Calculated properties

[DFT-PBEsol] W (space group P6₃/mmc): crystal density = 19.01 g/cm3, average nearest-neighbor distance ⟨dNN⟩ = 2.753 Å, unit cell dimension a = 2.753 Å, lattice parameter c = 4.893 Å, mean distance between the tungsten site and the 12 closest atoms = 2.836 Å [lab value: W (Im-3m): density 19.25 g/cm³ (near STP)]
[DFT-PBEsol] Al₆CoNiRu (space group P3̄m1), ordered, space group P3̄m1, 0% unlike pairs: crystal density = 4.577 g/cm3, average nearest-neighbor distance ⟨dNN⟩ = 2.439 Å, unit cell dimension a = 4.020 Å, lattice parameter c = 19.73 Å
[DFT-PBEsol] perovskite F₃MnRb, biaxial ε∥ = -1.5%, (001) plane: crystal density = 4.428 g/cm3, average nearest-neighbor distance ⟨dNN⟩ = 2.264 Å, shortest Mn–neighbor distance in the first coordination shell = 2.080 Å, maximum first-shell bond length around manganese = 2.138 Å, ε⊥ (normal to the (001) plane) = 1.213 % [lab value: unstrained F3MnRb (cubic perovskite, Pm-3m): density 4.317 g/cm³ (300 K, X-ray density)]
[DFT-PBEsol] HgO (space group P6₃mc): crystal density = 10.26 g/cm3, average nearest-neighbor distance ⟨dNN⟩ = 2.230 Å, unit cell dimension a = 3.756 Å, lattice parameter c = 17.22 Å, mean distance between the oxygen site and the 4 closest atoms = 2.260 Å [lab value: HgO (montroydite, Pnma): density 11.23 g/cm³ (specific gravity)]
[DFT-PBEsol] C₉Si₇ (space group Pm): crystal density = 3.167 g/cm3, average nearest-neighbor distance ⟨dNN⟩ = 1.769 Å, unit cell dimension a = 4.948 Å, lattice parameter b = 2.735 Å, lattice parameter c = 11.93 Å, angle between the a and c axes of the conventional cell = 98.25 degrees
[DFT-PBE] In2AsSb (space group P-4m2): crystal density = 5.367 g/cm3, average nearest-neighbor distance ⟨dNN⟩ = 2.748 Å, unit cell dimension a = 4.534 Å, lattice parameter c = 6.417 Å, mean distance between the arsenic site and the 4 closest atoms = 2.717 Å
[DFT-PBE] ordered Mg₀.₂₅Zn₀.₇₅O (space group Amm2): crystal density = 4.788 g/cm3, average nearest-neighbor distance ⟨dNN⟩ = 1.994 Å
[DFT-PBEsol] O₃Y₂ (space group P4̄m2): crystal density = 4.895 g/cm3, average nearest-neighbor distance ⟨dNN⟩ = 2.250 Å, unit cell dimension a = 3.740 Å, lattice parameter c = 5.477 Å, mean distance between the yttrium site and the 6 closest atoms = 2.283 Å [lab value: O3Y2 (bcc, Ia-3): density 5.03 g/cm³]
[DFT-PBEsol] AgSn (space group R-3m): crystal density = 8.921 g/cm3, average nearest-neighbor distance ⟨dNN⟩ = 2.923 Å, unit cell dimension a = 3.323 Å, lattice parameter c = 13.23 Å, mean distance between the tin site and the 12 closest atoms = 3.123 Å
[DFT-PBE] Li2AlInI6 (space group Fm-3m): crystal density = 3.555 g/cm3, average nearest-neighbor distance ⟨dNN⟩ = 3.111 Å, unit cell dimension a = 11.97 Å, mean distance between the aluminum site and the 6 closest atoms = 2.775 Å
[DFT-r2SCAN] C₆HfNb₃Si₂ (space group P3m1): crystal density = 6.144 g/cm3, average nearest-neighbor distance ⟨dNN⟩ = 1.999 Å, unit cell dimension a = 3.306 Å, lattice parameter c = 16.72 Å, mean distance between the hafnium site and the 4 closest atoms = 2.127 Å
[DFT-PBE] NbO₈Tl₆V (space group Amm2): crystal density = 7.087 g/cm3, average nearest-neighbor distance ⟨dNN⟩ = 2.093 Å, unit cell dimension a = 11.13 Å, lattice parameter b = 8.441 Å, lattice parameter c = 7.471 Å, mean distance between the vanadium site and the 4 closest atoms = 1.739 Å
[DFT-r2SCAN] C₃Ta₂V (space group C2/c): crystal density = 11.78 g/cm3, average nearest-neighbor distance ⟨dNN⟩ = 2.136 Å, unit cell dimension a = 5.359 Å, lattice parameter b = 9.324 Å, lattice parameter c = 5.365 Å, angle between the a and c axes of the conventional cell = 109.3 degrees
[DFT-r2SCAN] ZrHf4N5 (space group Immm): crystal density = 12.53 g/cm3, average nearest-neighbor distance ⟨dNN⟩ = 2.246 Å, unit cell dimension a = 3.197 Å, lattice parameter b = 4.526 Å, lattice parameter c = 16.03 Å, mean distance between the hafnium site and the 6 closest atoms = 2.257 Å
[DFT-PBEsol] HfO₄Sn (space group I4₁/a): crystal density = 8.940 g/cm3, average nearest-neighbor distance ⟨dNN⟩ = 2.011 Å, unit cell dimension a = 5.059 Å, lattice parameter c = 10.48 Å, shortest interatomic distance involving Sn = 1.991 Å
[DFT-PBEsol] MoSi₄Ti (space group F222): crystal density = 5.248 g/cm3, average nearest-neighbor distance ⟨dNN⟩ = 2.504 Å, unit cell dimension a = 4.651 Å, lattice parameter b = 8.176 Å, lattice parameter c = 8.525 Å, mean distance between the molybdenum site and the 10 closest atoms = 2.644 Å